At the HSE06 level, near-interfacial O_i defect in an a-SiO2/a-InGaZnO4 stack (1.7 Å into the amorphous InGaZnO4 from interface 2, bonded to 1 O at charge +2, bonded to 1 Ga + 1 In + 1 Zn at charge -2) (remark: one site in one model; a metastable level; not converged with the cell's size; this method missed its lab check) shows a defect level (-1/-2) above E_V of a-InGaZnO4 of 1.49 eV, a depth of the (-1/-2) defect level below the conduction band edge of amorphous InGaZnO4 of 1.13 eV, a defect level (-1/-2) above E_V of a-SiO2 of 2.66 eV and a depth of the (-1/-2) defect level below the conduction band edge of amorphous SiO2 of 4.81 eV.